Computed values

Compound	Space group	Case	Method	Remark	Result
InAsF$_6$	R$\bar{3}$	electron trapped by its own lattice distortion	DFT-r2SCAN	-	energy gain upon self-trapping 1.89 eV; level position below the CBM 3.83 eV; structural distortion energy ΔE$_{dist}$ 1.94 eV; migration barrier 0.72 eV
Cu$_2$HgSiTe$_2$S$_2$	C2	electron trapped by its own lattice distortion	DFT-r2SCAN	no self-trapped carrier was found	energy gain upon self-trapping 0.00 eV